{"compound": "tantalum monophosphide", "space_group": "I4_1md, No. 109", "system": "-3% uniaxial strain along [100]", "method": "DFT (PBEsol)", "softest optical mode frequency at q = 0 (negative if unstable) [cm^-1]": 142.5}
{"compound": "Li3BiCo2O6", "space_group": "C2/m", "method": "PBE+U", "V/N [A^3/atom]": 10.3}
{"compound": "ReSnS3Se", "space_group": "P3m1, No. 156", "system": "at 0.5 GPa", "method": "HSEsol", "largest atomic spin magnetic moment [μ_B]": 2.020}
{"compound": "ZnCdTe2", "space_group": "P-4m2, No. 115", "method": "GW (G₀W₀@PBE)", "theoretical smallest direct gap [eV]": 1.329}